DFT results

Q: What does PBEsol+SOC give for Na3Cu3Zn2NiO6 [P31m]?
A: The density of states within about 0.4 eV of the Fermi level is 0.443 states/eV per atom, the largest spin moment on one atom is 1.206 μB and the largest orbital moment on one atom, in size is 0.222 μB.

Q: What does r2SCAN give for Nb7C2N5 [Immm] (-1% biaxial strain in the (010) plane)?
A: The density of states within about 0.4 eV of the Fermi level is 0.415 states/eV per atom, the energy relative to the unstrained cell is 4.848 meV/atom and the mean in-plane stress, positive in tension is -7.085 GPa.

Q: What does EV93 give for Hf3NbC2Si2 [P-6m2]?
A: The density of states within about 0.4 eV of the Fermi level is 0.388 states/eV per atom.

Q: What does LDA give for C10H6Cl2AuI4N2 [P-1]?
A: The density of states within about 0.4 eV of the Fermi level is 0.112 states/eV per atom.

Q: What does PBEsol give for TaW3Si8 [C2/m] (+1.2% shear strain between [001] and [010])?
A: The density of states within about 0.4 eV of the Fermi level is 0.214 states/eV per atom, the energy relative to the unstrained cell is 1.151 meV/atom and the shear stress is 2.232 GPa.

Q: What does AM05 give for La4Cu4As3P [Imm2]?
A: The density of states within about 0.4 eV of the Fermi level is 0.618 states/eV per atom.

Q: What does MVS give for TaNbN2 [Pmm2] (Pmm2 order with 25% unlike pairs)?
A: The density of states within about 0.4 eV of the Fermi level is 0.114 states/eV per atom.

Q: What does vdW-DF-cx give for InB7N8 [Imm2]?
A: The density of states within about 0.4 eV of the Fermi level is 0.043 states/eV per atom.